Calculated properties

formula  symmetry  method  remark  result
iron(II) telluride (FeTe)  P6_3/mmc, hexagonal  r2SCAN  -  magnetic moment 1.41 Bohr magnetons per atom
Mg2ZnCd3Se4Te2  P1, triclinic  vdW-DF-cx  doubtful: it includes the strain energy of another functional's geometry  mixing energy relative to MgZn2Se2Te and MgCd2Se2Te in the Cm structure 1.022 meV atom⁻¹
Ga3SiCN3  Pm, monoclinic  r2SCAN  -  volume per atom 11.1 Å3/atom
Al2GaP3  R3, rhombohedral  PBEsol  without LO-TO splitting  highest optical phonon frequency at Γ 434 cm^-1
TaSe2F  Imma  PBEsol  -  volume per atom 25.3 Å3/atom
TiWRuAl3  Amm2  GAM  -  density of states within about 0.2 eV of the Fermi energy 0.540 states/eV per atom
PdPt2Al3  P4/mmm  r2SCAN+rVV10  -  volume per atom 14.2 Å3/atom
NaHfS2  R-3m, rhombohedral  PET-MAD-S 1.6 (machine-learned potential)  -  frequency of the lowest Γ-point optical mode (negative values denote imaginary frequencies) 138.4 cm^-1
CoAl4  R-3m, rhombohedral  PBEsol  -  volume per atom 14.5 Å3/atom
Hg2GeSiAs4  I-4  AM05  -  volume per atom 24.8 Å3/atom
BaNiSnGe2  I4mm  BEEF-vdW  -  E_form -0.42 eV per atom
RbNaMg2P2  P4mm, tetragonal  PBEsol  -  volume per atom 24.5 Å3/atom